{"formula": "CoV2O6", "sg": "C2/c", "xc": "r2SCAN+U", "conduction-band effective mass at 17° from the c axis [m0]": 3.4, "effective electron mass at 17° to the a* axis [m0]": 8.0, "electron effective mass along [010] [m0]": 11}
{"formula": "Sr3Po2Se", "sg": "P-3m1", "xc": "r2SCAN+rVV10", "effective mass of electrons in the (001) plane [m0]": 0.37, "electron mass parallel to the c-axis [m0]": 0.38}
{"formula": "BaSrNF", "sg": "R3m", "xc": "r²SCAN", "effective mass of electrons in the (001) plane [m0]": 0.48, "electron mass parallel to the c-axis [m0]": 0.71}
{"formula": "Eu2ScNbO7", "sg": "Imma", "xc": "r²SCAN", "a-axis electron effective mass [m0]": 17, "electron effective mass along [010] [m0]": 17}